Computed values

We ran HSE06-D3(BJ)//r2SCAN+rVV10 with a ωB97M-V cluster correction on the reaction SnCl2(g) → SnCl2* (addition to dangling bonds; the Sn atom bridges the two sites) at the two atoms of one dimer (bare Ge and bare Ge) on otherwise saturated Cl/Si(001)-(2×1) surface (lateral cell size 2.36 nm²) (remark: not checked against measurements) and found that its relative energy of the product (non-interacting reactants taken as zero) is -0.91 eV.
We ran r2SCAN ΔSCF on the metal atom (of those within 4 Å) whose 1s level changes most at an O vacancy (charge +2) in amorphous indium gallium zinc oxide with an atomic ratio of In:Ga:Zn = 3:1:1 (remark: not checked against measurements; a learned potential made the glass; some sites include a lasting rearrangement of the glass) and found that its 1-sigma scatter of the Zn 2p core-electron binding energy shift (ΔCEBE) across 8 sites where the atom concerned is zinc is 0.27 eV.
When P on In's site in zinc-blende InP (F-43m) (charge +1, spin 1/2, about C3v symmetry, nucleus: In with 4 P at 2.55 to 2.57 Å, 2.57 Å from the atom with the most spin, mean of 3 alike) is calculated with PBEsol on HSE06 geometries (remark: its structure isn't quite that of the measured centre), the spin density integrated over the atom's Voronoi cell is 0.017 electrons.
We ran r2SCAN+rVV10 on Hf₀.₇₅Zr₀.₂₅O₂:Mg (Pca2₁, 3.12% cation-site substitution, 1.56% of O sites vacant for charge balance) (fully relaxed Hf₂₃Zr₈MgO₆₃ supercell, one special quasi-random structure) and found that its crystallographic density is 9.146 g/cm³ and its effective polar phonon frequency is 308 cm^-1.
We ran rev-vdW-DF2 on the reaction Mo(PhMe)2* + O* → Mo(cyclo[C(CH2)CHCHCHCHCH])(PhMe)* + OH* on Mo(110) precovered with 9.1 O per nm² (lateral cell area: 1.75 nm²) (remark: the barrier may be too high, as the path starts above the reactants' lowest state) and found that its r(C···H) of the scissile bond in the transition structure is 1.35 Å, its r(H···O) of the newly forming bond in the transition structure is 1.26 Å, its absolute value of the transition-state imaginary frequency, frozen slab is 1198 cm^-1, its net QTAIM charge on the adsorbate in the transition state is -1.24 e and its E_ZPE(TS) − E_ZPE(IS) is -0.23 eV.
When the pre-reaction complex of the gas-phase protolysis Ti(NH₂)Br₃ + NH₃ → Ti(NH₂)₂Br₂ + HBr (singlet state) is calculated with PBE0-D3(BJ)//ωB97X-D3(BJ) (remark: not checked against measurements), the 298 K enthalpy referenced to the isolated reactants is -67.2 kJ mol⁻¹.
We ran PBEsol on r2SCAN geometries on Hf replacing Mo (Hf_Mo) in molybdenum carbide (Mo₂C) (Pbcn, orthorhombic) (remark: not checked against measurements) and found that its solution energy of Hf relative to bulk Hf and bulk Mo is -0.95 eV.
We ran LAK ΔSCF on r2SCAN geometries on a Zn atom (neighbours O at 1.87, 1.93 and 2.15 Å; H at 1.54 Å; nearest metal Zn at 2.83 Å; 1.54 Å from the defect) at an O vacancy with one H 3.6 Å away (charge -1; as H on metal; the missing O was bonded to 1 In and 3 Zn; the metals nearest to the vacant site are In at 2.0 Å, Zn at 2.1 Å, In at 2.4 Å, In at 2.6 Å and Zn at 3.1 Å) in amorphous ternary oxide containing indium and zinc in a mole ratio of 1 to 1 (remark: not checked against measurements; a learned potential made the glass; it may ionize in a larger cell; metals trap two of the electrons, and in HSE06 such forms are almost never as stable as charge +1; without the cell's charged background, about 0.2 eV higher per unit of positive charge) and found that its ΔBE(Zn 2p) relative to the Zn mean in the defect-free film is 0.10 eV.
When Ti(CH3CH(CH3)O)2 adsorbed on Si/Ti-terminated C54-TiSi2(131) (axes a < b < c) is calculated with optB88-vdW//rev-vdW-DF2 (remark: the same calculation in rev-vdW-DF2 missed its lab check), the E_f (vs. Ti(s), CH₄(g), H₂O(g), H₂(g)) is -1.30 eV.
When three-step thermal ALD of W on the W(110) surface with sequential WCl₆, CH₃CH₂I and H₂ exposures (doses: 10 Pa for 2 s then 100 Pa for 10 s then 100 Pa for 10 s, with 5 s purges) is calculated with a mean-field microkinetic model on rev-vdW-DF2 (worse than guessing on published processes) (remark: this model missed its lab check; no growth of W, with solid WCl4 favoured; that may be false, as this functional puts deposition too far uphill), the net W atom uptake per ALD cycle at 100 °C is 0.00 atoms/nm².
When C on Si's site in beta-Si3N4 (P63/m) (net spin 1 μB at charge -1 and 0 μB at charge -2) is calculated with HISS (remark: one charge is never the lowest (negative U); such values missed their lab check), the full width at half maximum of the emission band at 0 K for hole capture at charge -2 is 0.90 eV.
When an O atom (bonded to 3 Ga at 1.85 to 1.97 Å) (the higher in coupling of 2 such) in amorphous Ga-Zn oxide (Ga:Zn = 2:1) (defect-free, quenched sample 3) is calculated with HSE06 on r2SCAN geometries (remark: such values missed their lab check; a learned potential made the glass), the ¹⁷O C_Q is 5.45 MHz.